Q: What does r²SCAN give for C on Si's site next to a vacancy of N in β-Si3N4 in P63/m (charge +1, on the N site with 3 Si at 1.73 Å) (remark: such values missed their lab check; the frozen core may make Si's shifts 10 to 20% too large)?
A: The initial-state Si 2p binding-energy shift from the perfect crystal (one atom 2.4 Å from the defect's centre) is 0.46 eV, the initial-state Si 2p binding-energy shift from the perfect crystal (one atom 2.5 Å from the defect's centre) is 0.51 eV, the initial-state Si 2p binding-energy shift from the perfect crystal (mean over 2 atoms 2.9 Å from the defect's centre) is 0.97 eV, the initial-state Si 2p binding-energy shift from the perfect crystal (mean over 2 atoms 3.2 Å from the defect's centre) is 0.77 eV and the initial-state Si 2p binding-energy shift from the perfect crystal (mean over 2 atoms 3.4 Å from the defect's centre) is 0.68 eV.

Task: estimate the r²SCAN result for the Σ31 (651)[-111] symmetric tilt grain boundary in bcc Fe (remark: not checked against measurements; r2SCAN probably overstates its magnetism; may depend on the cell's size).
Answer: work of separation to the crystal's plain, relaxed faces 4.08 J/m²

Task: estimate the HSE result for a regular Si-O bond near the interface of amorphous HfO2 on amorphous SiO2 (1.3 Å into the amorphous SiO2 from interface 1, total charge 0, reaction: Si-O + H2O → Si-OH + H-O) (remark: one path at one site in one model; not checked against measurements).
Answer: energy of the initial state relative to the neutral site alone and H2O in the gas -0.30 eV, energy of the transition state relative to the neutral site alone and H2O in the gas 3.51 eV and energy of the final state relative to the neutral site alone and H2O in the gas 2.52 eV

Task: estimate the optB88-vdW//rev-vdW-DF2 result for H abstraction from SiH4* forming SiH3* and H* on Rh(111) functionalized with 1.9 acac per nm² (1.57 nm² cell, acac: acetylacetonate) (remark: not checked against measurements; an adsorbed state may be short-lived; it may split as it lands).
Answer: reaction energy (each species adsorbed separately) -1.57 eV

Task: estimate the r²SCAN result for an O atom (bonded to 3 In; 2.62 Å from the defect) at an O vacancy holding one H (charge -1; as H on metal; the missing O was bonded to 2 In, 1 Ga and 1 Zn; nearest metals In at 1.5 Å, In at 1.8 Å, In at 2.6 Å, In at 2.8 Å and Ga at 3.4 Å) in amorphous mixed oxide of indium, gallium and zinc in the atomic proportions 2:3:1 (remark: not checked against measurements; a learned potential made the glass; metals trap two of the electrons, and in HSE06 such forms are almost never as stable as charge +1; without the cell's charged background, about 0.2 eV higher per unit of positive charge; with the core hole its sign may differ).
Answer: initial-state O 1s binding-energy shift (relative to its element's mean in the defect-free film) -0.54 eV and initial-state O 1s binding-energy shift (relative to the same atom without the defect) 0.20 eV

Q: What does RPBE//r2SCAN+rVV10 give for the reaction Zn* + F* + CH3SH(g) → Zn(SCH3)* + HF(g) at a top Zn atom (originally bonded to 4 F and 1 O) on F-terminated wurtzite ZnO(10-10) with 11.9 F/nm² (1.34 nm² cell) (remark: not checked against measurements; the surface is metastable, as it has a lower form)?
A: The reaction energy of the ligand's uptake is -0.36 eV.

Task: estimate the B3LYP-D4/C-PCM result for the aqueous cleavage of the B-O bond of B(OH)2-OSi(OH)3 (a cluster model of borosilicate glass) by OH⁻ with N(CH3)4⁺ (3 further explicit waters, etchant at 1 mol/L, its parts already together, associative path) (remark: this method missed its lab check).
Answer: Gibbs energy rise at 25 °C (between the two points that set ωB97M-V's barrier) 38.7 kJ/mol

Task: estimate the r2SCAN+rVV10 result for a Zr atom (in C11H24N3Zr; bonded to 3 N and 5 C, and to O of the surface) of reacted ZrCp(NMe2)3 (turned into C11H24N3Zr (with H from the slab, on O)) on Si(100)-(2×1) with every dimer capped by one OH and one H, the OH groups aligned on one side of the row (coverage 0.85 per nm²) (remark: other products may be lower).
Answer: shortest bond length Zr-N 2.06 Å, longest bond length Zr-N 2.51 Å, shortest bond length Zr-C 2.52 Å, longest bond length Zr-C 2.56 Å, bond length Zr-O (to the surface) 2.03 Å and height above the adsorbate-free surface's top heavy atom 2.1 Å

Task: estimate the r2SCAN+rVV10 result for a shorted capacitor of wurtzite AlN (0001) between Co-ended CoSi2(001) electrodes (8 cation planes thick, fluorite-type CoSi2 strained to fit the film, abrupt single-domain model) (remark: not checked against measurements; an electrode reconstructed).
Answer: out-of-plane polarization in the film's middle as a share of the bulk's 97 %

Q: What does HSE06+rVV10 on r2SCAN+rVV10 geometries give for one tungsten atom on a suspended hexagonal BN single layer with one boron monovacancy (remark: the same calculation in r2SCAN+rVV10 missed its lab check)?
A: The binding energy (at its deepest site, against the free atom, positive if bound) is 10.74 eV, the energy relative to the free atom (at the transition state for passing through) is -9.26 eV, the energy relative to an adatom on the pristine sheet (at its deepest site) is -10.42 eV and the energy relative to an adatom on the pristine sheet (at the transition state for passing through) is -8.94 eV.

Task: estimate the r2SCAN+rVV10 result for O3 on amorphous SiO2 with 4.1 OH/nm² (coverage 0.69 per nm², intact) (remark: this method missed its lab check; one small patch, and a learned potential made the glass; the surface is metastable, as it has a lower form).
Answer: adsorption energy (negative if bound) -0.39 eV

Q: What does r²SCAN give for F hopping between interstitial positions in hexagonal dipalladium silicide in P-62m (at the highest saddle for diffusion along [001], F next to 1 Si)?
A: The vibrational energy ħω of F in the fixed host (lower of two modes across the path) is 44 meV and the vibrational energy ħω of F in the fixed host (higher of two modes across the path) is 67 meV.